Rb2CaO2 in Ibam, no. 72 / DFT (r2SCAN) / theoretical density: 3.64 g/cm³ / signed distance to the hull of all other phases (positive above): 63 meV/atom / cohesion energy: 3.71 eV atom⁻¹
La2ScSi2 in P4/mbm, no. 127 / r2SCAN+rVV10 / theoretical density: 4.96 g/cm³ / signed distance to the hull of all other phases (positive above): 9 meV/atom / cohesion energy: 5.22 eV atom⁻¹ / total DOS at the Fermi energy: 0.60 per eV per atom
K4MgMoN4 in Pban, no. 50 / DFT (PBEsol) / theoretical density: 3.02 g/cm³
Zr2SiSb3 in P-4m2 / DFT (r2SCAN) / theoretical density: 7.18 g/cm³ / total DOS at the Fermi energy: 0.27 per eV per atom
ordered Mg0.5Zn0.5O in F-43m, no. 216 / r2SCAN+rVV10 / theoretical density: 4.31 g/cm³ / signed distance to the hull of all other phases (positive above): 82 meV/atom / cohesion energy: 4.56 eV atom⁻¹
Ba2CaI3Cl3 in P31m / r2SCAN+rVV10 / theoretical density: 4.41 g/cm³ / signed distance to the hull of all other phases (positive above): 59 meV/atom / cohesion energy: 4.12 eV atom⁻¹
Cs2PdAuI5 in Pmm2, no. 25 / r2SCAN+rVV10 / theoretical density: 5.52 g/cm³ / cohesion energy: 2.76 eV atom⁻¹
orthorhombic BeSiN2 in Pna2_1, no. 33 / DFT (r2SCAN) / theoretical density: 3.24 g/cm³ / signed distance to the hull of all other phases (positive above): -143 meV/atom / cohesion energy: 5.91 eV atom⁻¹ [measured: density = 3.24 g/cm³ (298 K, X-ray)]
TiMoRu2As2 in P-4m2 / DFT (r2SCAN) / theoretical density: 8.21 g/cm³ / cohesion energy: 5.28 eV atom⁻¹
MgWN2 in P6_3/mmc, no. 194 / DFT (r2SCAN) / theoretical density: 10.13 g/cm³ / signed distance to the hull of all other phases (positive above): -198 meV/atom / cohesion energy: 5.89 eV atom⁻¹
NaCdP in P6_3/mmc, no. 194 / r2SCAN+rVV10 / theoretical density: 4.21 g/cm³ / cohesion energy: 2.38 eV atom⁻¹
Ca2NiRhH6 in Fm-3m / DFT (r2SCAN) / theoretical density: 4.52 g/cm³ / signed distance to the hull of all other phases (positive above): 8 meV/atom / cohesion energy: 3.42 eV atom⁻¹ / total DOS at the Fermi energy: 0.16 per eV per atom
HgTaS2 in P6_3/mmc, no. 194 / DFT (PBEsol) / theoretical density: 8.96 g/cm³ / total DOS at the Fermi energy: 0.48 per eV per atom
LuIr2BeB in P4/mmm, no. 123 / DFT (r2SCAN) / theoretical density: 13.49 g/cm³ / signed distance to the hull of all other phases (positive above): 27 meV/atom / cohesion energy: 6.46 eV atom⁻¹ / total DOS at the Fermi energy: 0.25 per eV per atom
Tl4SrS3 in I4/mcm, no. 140 / DFT (r2SCAN) / theoretical density: 7.62 g/cm³ / cohesion energy: 3.22 eV atom⁻¹
Ta6NbAl in Pm-3, no. 200 / DFT (r2SCAN) / theoretical density: 14.02 g/cm³ / signed distance to the hull of all other phases (positive above): 49 meV/atom / cohesion energy: 7.30 eV atom⁻¹ / total DOS at the Fermi energy: 0.76 per eV per atom